DFT results

trigonal Hg<sub>4</sub>Se<sub>3</sub>Te in P3m1 | PET-MAD-S 1.6 (machine-learned potential) | bulk elastic modulus: 44 GPa
ordered In0.5Ga0.5Al2N2P in Cm | SevenNet-l3i5 (machine-learned potential) | bulk elastic modulus: 98 GPa
SrW2O6 in C2/m | HISS+SOC | bulk elastic modulus: 118 GPa
tetragonal MgPt<sub>2</sub>Al in P4/mmm | hybrid DFT (HSE06) | bulk elastic modulus: 158 GPa
monoclinic Cd<sub>2</sub>HgSeTe<sub>2</sub> in Cm | DFT-PBEsol | bulk elastic modulus: 44 GPa
NbPt3 in P4/mmm | DFT (r2SCAN) | bulk elastic modulus: 250 GPa
orthorhombic Mg<sub>3</sub>CdO<sub>4</sub> in Imm2 | MACE-MPA-0 (machine-learned potential) | bulk elastic modulus: 107 GPa
Nb2Ni2SiGe in Imma | MACE-MPA-0 (machine-learned potential) | bulk elastic modulus: 194 GPa
trigonal TaTiMoS<sub>6</sub> in P3m1 | rVV10 | bulk elastic modulus: 53 GPa
orthorhombic Al<sub>4</sub>P<sub>2</sub>AsSb in Amm2 | DFT-PBEsol | bulk elastic modulus: 73 GPa
tetragonal Nb<sub>10</sub>FeRe in I4/mmm | DFT-PBEsol | bulk elastic modulus: 196 GPa
RbLi2YCl6 in R-3 | PET-OMAD-S (machine-learned potential) | bulk elastic modulus: 16 GPa